## Sc2InTe (space group R3m), on the lattice of Sc2InSe
r²SCAN results
remark: doubtful
average vF: 3.082 10⁵ m/s

## Ag1 Pd2 Sn1 (space group P4/mmm, tetragonal), constrained to the Au2AgSn lattice
r²SCAN results
remark: doubtful
average vF: 7.303 10⁵ m/s

## Cu1 Ir1 W2 (space group Cmmm, orthorhombic)
PBEsol results
remark: doubtful
average vF: 4.542 10⁵ m/s

## Cu1 Ga1 Mg1 Sr1 (space group R3m, rhombohedral)
r2SCAN+SOC results
remark: doubtful
average vF: 5.408 10⁵ m/s

## CaTiPd2 (space group P4/mmm)
MS-PBEl results
remark: doubtful
average vF: 3.543 10⁵ m/s

## Ga1 Pd1 Sr1 (space group P-6m2, hexagonal)
BLYP results
remark: doubtful
average vF: 5.167 10⁵ m/s

## Ag1 In2 Sn1 (space group Cm, monoclinic)
optB88-vdW results
average vF: 9.570 10⁵ m/s

## InGa (space group P4/mmm)
AM05 results
remark: doubtful
average vF: 14.84 10⁵ m/s

## Sr2RuGa (space group R3m)
r²SCAN results
remark: doubtful
average vF: 3.427 10⁵ m/s

## C1 Cd1 Hf2 (space group R-3m, rhombohedral)
r2SCAN+rVV10 results
remark: doubtful
average vF: 4.557 10⁵ m/s

## Mo1 Nb2 Zn1 (space group P4/mmm, tetragonal)
SCAN results
remark: doubtful
average vF: 4.071 10⁵ m/s

## L10 NiFe (space group P4/mmm, tetragonal), +1.5% (110) biaxial strain
PBEsol results
remark: doubtful
average vF: 4.484 10⁵ m/s